First-principles data

α-WCl6, at 6 GPa by DD-RSH-CAM => calculated bandgap 2.46 eV
CoNi3Cu2 (space group P-3m1) by DFT-r2SCAN => calculated bandgap 0.00 eV
Sc5GaN6 (space group C2/m), +1% biaxial strain in the (001) plane by DFT-HSE06 => calculated bandgap 1.45 eV
CaCoCuSi2 (space group I-4m2) by DFT-HSE06 => calculated bandgap 0.00 eV
orthorhombic perovskite KNbO3 by DFT-HSE06 => calculated bandgap 3.31 eV
La4PdAg3 (space group Pmm2), -1.5% biaxial strain in the (001) plane by DFT-HSE06 => calculated bandgap 0.00 eV
α-quartz GeO2 (space group P3_121), -2% uniaxial strain along [0001] by DFT-HSE06 => calculated bandgap 5.53 eV [experiment: unstrained GeO2 (hexagonal, quartz type, P3121): band gap 6.6 eV]
SnHgZn2S4 (space group I-42m) by HLE17 => calculated bandgap 1.77 eV
IrAgPtNiAl4 (space group Pmmm) by DFT (LDA) => calculated bandgap 0.00 eV
ε-MoO3, -1.5% uniaxial strain along [100] by MVS => calculated bandgap 2.06 eV [experiment: unstrained MoO3 (Pnma): band gap 2.9 eV (direct)]
dimorphite (As4S3), at 0.5 GPa by HSE06+D3 => calculated bandgap 2.77 eV
In3Au2Co2Sb3 (space group P3m1) by DFT-HSE06 => calculated bandgap 0.00 eV
Mn2FePd9 (space group P-3m1) by DFT-HSE06 => calculated bandgap 0.00 eV
USb (space group Pm-3m) by WC => calculated bandgap 0.00 eV [experiment: USb (NaCl type, Fm-3m): band gap 0 eV (metallic, no gap)]
RuAg3Co2 (space group P3m1) by rSCAN => calculated bandgap 0.00 eV
HfSnPt2Te8 (space group C2/m) by MS1 => calculated bandgap 0.00 eV